First-principles data

Au₂CuInSb (space group No. 156) / r²SCAN / formation enthalpy -0.03 eV atom⁻¹